DFT results

With r2SCAN + SOC, we obtain for CsZn4P3 [P4/mmm] a Δ_SO of 0.052 eV, a hole-band spin splitting of 0.00 meV, a spin-splitting parameter α of the valence band of 0.00 eV Å, an energy separation of the spin-split conduction bands of 0.00 meV and a spin-splitting strength α in the conduction band of 0.00 eV Å.
Calculations on MoSI [F-43m] with r2SCAN + SOC yield a Δ_SO of 0.019 eV, a hole-band spin splitting of 0.00 meV and an energy separation of the spin-split conduction bands of 0.00 meV.
Calculations on Zn2SeS [P-4m2] with r2SCAN + SOC yield a Δ_SO of 0.23 eV, a hole-band spin splitting of 0.00 meV and an energy separation of the spin-split conduction bands of 0.00 meV.
Calculations on Ba₄CaS₅ [R-3m] with r2SCAN + SOC yield a Δ_SO of 0.12 eV, a hole-band spin splitting of 0.00 meV, a spin-splitting parameter α of the valence band of 0.00 eV Å, an energy separation of the spin-split conduction bands of 0.00 meV and a spin-splitting strength α in the conduction band of 0.00 eV Å.
With r2SCAN + SOC, we obtain for K₂TaSbO₆ [Fm-3m] a Δ_SO of 0.019 eV, a hole-band spin splitting of 0.00 meV, a spin-splitting parameter α of the valence band of 0.00 eV Å, an energy separation of the spin-split conduction bands of 0.00 meV and a spin-splitting strength α in the conduction band of 0.00 eV Å.
Calculations on Cs₂LaYSe₄ [P2/m] with r2SCAN + SOC yield a Δ_SO of 0.35 eV, a hole-band spin splitting of 0.00 meV, a spin-splitting parameter α of the valence band of 0.00 eV Å, an energy separation of the spin-split conduction bands of 0.00 meV and a spin-splitting strength α in the conduction band of 0.00 eV Å.
Calculations on TlLaBr [P-3m1] with r2SCAN + SOC yield a Δ_SO of 0.85 eV, a hole-band spin splitting of 0.00 meV, a spin-splitting parameter α of the valence band of 0.00 eV Å, an energy separation of the spin-split conduction bands of 0.00 meV and a spin-splitting strength α in the conduction band of 0.00 eV Å.
With r2SCAN + SOC, we obtain for Ba₂ScAsO₆ [Fm-3m] a Δ_SO of 0.018 eV, a hole-band spin splitting of 0.00 meV, a spin-splitting parameter α of the valence band of 0.00 eV Å, an energy separation of the spin-split conduction bands of 0.00 meV and a spin-splitting strength α in the conduction band of 0.00 eV Å.
Calculations on RaPb3Cl8 [Pm-3m] with r2SCAN + SOC yield a Δ_SO of 0.017 eV, a hole-band spin splitting of 0.00 meV, a spin-splitting parameter α of the valence band of 0.00 eV Å, an energy separation of the spin-split conduction bands of 0.00 meV and a spin-splitting strength α in the conduction band of 0.00 eV Å.
With r2SCAN + SOC, we obtain for RaSrZrSnO₆ [F-43m] a Δ_SO of 0.018 eV, a hole-band spin splitting of 0.00 meV and an energy separation of the spin-split conduction bands of 0.00 meV.
Calculations on K₂NaIrF₆ [Fm-3m] with r2SCAN + SOC yield a Δ_SO of 0.75 eV, a hole-band spin splitting of 0.00 meV, a spin-splitting parameter α of the valence band of 0.00 eV Å, an energy separation of the spin-split conduction bands of 0.00 meV and a spin-splitting strength α in the conduction band of 0.00 eV Å.
Calculations on K₂NaCoH₆ [Fm-3m] with r2SCAN + SOC yield a Δ_SO of 0.10 eV, a hole-band spin splitting of 0.00 meV, a spin-splitting parameter α of the valence band of 0.00 eV Å, an energy separation of the spin-split conduction bands of 0.00 meV and a spin-splitting strength α in the conduction band of 0.00 eV Å.